Simulation summary

Within r2SCAN with HSE06 band edges, a sulfur self-interstitial in Cd3ZnS4 (space group No. 215) is found to have an emission FWHM at 300 K for electron capture in charge state +1 of 0.37 eV. Within HSE06, Si vacancy in Cu2HgSiSe2S2 (space group Fmm2) (remark: further charges may be stable) is found to have a (0/2+) level relative to the valence band maximum of 0.49 eV, a (0/2+) level's depth below the conduction band minimum of 0.82 eV, a (2-/0) level relative to the valence band maximum of 0.92 eV, a (2-/0) level's depth below the conduction band minimum of 0.39 eV, a (3-/2-) level relative to the valence band maximum of 1.10 eV and a (3-/2-) level's depth below the conduction band minimum of 0.22 eV. Within HSE06, calcium incorporated on the sodium sublattice in antifluorite Na2Se is found to have a (0/1+) level relative to the valence band maximum of 2.96 eV and a (0/1+) level's depth below the conduction band minimum of 0.09 eV. Interstitial hydrogen in IrV3O9 (space group No. 15) (at the allowed chemical potentials that minimize its formation energy) was studied in r2SCAN with HSE06 band edges, where its formation energy (EF = Eg/2) equals 0.59 eV. Within CCSD(T) embedded in RPA+, Vac_{O}-mediated N_{O} diffusion in zircon-type HfSiO4 (singly positive) (remark: In r2SCAN a form with the empty site further from the guest, or the host further rearranged, lies up to 0.4 eV below the lowest compact form; this method missed its lab check) is found to have a diffusion barrier along [1 0 0] of 2.25 eV. Within PBE0, a pair made of aluminum incorporated on the gallium sublattice and carbon incorporated on the oxygen sublattice in β-Ga2O3 (space group No. 12) is found to have a binding energy Eb (energy released on pairing) for (Al_{Ga}-C_{O}) (q = 0) formed from Al_{Ga} (q = 0) + C_{O} (q = 0) of -0.51 eV, a binding energy Eb (energy released on pairing) for (Al_{Ga}-C_{O}) (q = -1) formed from Al_{Ga} (q = 0) + C_{O} (q = -1) of -0.58 eV and a binding energy Eb (energy released on pairing) for (Al_{Ga}-C_{O}) (q = -2) formed from Al_{Ga} (q = 0) + C_{O} (q = -2) of -0.54 eV. Within r2SCAN+rVV10 with HSE06 band edges, an antimony-on-zinc antisite defect in ZnSiSb2 (space group No. 122) (at the allowed chemical potentials that minimize its formation energy) (remark: further charges may be stable) is found to have a charge-state -3 formation energy (EF at the VB maximum) of 5.39 eV. Ga vacancy in CdGa4Sb4Se (space group R3m) (site 3a at 0 0 0.4) was studied in r2SCAN+rVV10 with HSE06 band edges (remark: further charges may be stable), where its (3-/2-) level relative to the valence band maximum equals 0.77 eV and its (3-/2-) level's depth below the conduction band minimum equals 0.03 eV. Within HSE06, a disordered solid solution of Ba3NbAsO8 (space group No. 166) is found to have a calculated band-gap energy (incl. SOC) of 6.28 eV. Within r2SCAN, F on O's site next to Hf on Al's site in alpha-Al2O3 (space group R-3c) is found to have a (1+/2+) level relative to the valence band maximum of 5.17 eV, a (0/1+) level relative to the valence band maximum of 5.63 eV, a (1-/0) level relative to the valence band maximum of 5.79 eV and a (2-/1-) level relative to the valence band maximum of 6.49 eV. an orthorhombic Y2W3O12(0 1 1) slab (terminated by 2 O (out of 3 O), with W (out of WO), O (out of WO), O, O, O, O, O (out of 3 O), O, Y2W2, 6 O, Y2W2, O, 3 O, O, O, O, O, WO, WO, O, O, O, O, 3 O and O beneath) was studied in r2SCAN, where its specific surface energy equals 0.56 J/m^2. Interstitial O in LaB3O6 (space group C2/c) (in the growth that favours it most) was studied in r2SCAN with HSE06 band edges (remark: further charges may be stable), where its charge-state 0 formation energy (EF at the VB maximum) equals 2.60 eV, its charge-state -1 formation energy (EF at the VB maximum) equals 4.64 eV and its charge-state -2 formation energy (EF at the VB maximum) equals 6.94 eV. Within r2SCAN+U+rVV10, a Rb3V2Br9(0001) slab (space group No. 194) (Rb-terminated, with 3 Br beneath) is found to have a perpendicular relaxation of the outermost rubidium atoms away from the slab's central plane of -0.34 angstrom. Within r2SCAN with HSE06 band edges, interstitial Sn in SnNb2O6 (space group C2/c) (remark: further charges may be stable) is found to have a PL FWHM (300 K, hole capture, initial charge +2) of 0.42 eV. A neutral sulfur vacancy defect in SrBiS2F (space group No. 129) (2c site (0.25, 0.25, 0.39), under S-rich conditions) was studied in r2SCAN+rVV10, where its ΔEf equals 1.73 eV. Fluorine incorporated on the sulfur sublattice in CuAu-ordered CuInS2 (at the allowed chemical potentials that minimize its formation energy) was studied in r2SCAN with HSE06 band edges (remark: further charges may be stable), where its formation energy (EF = Eg/2) equals 0.87 eV.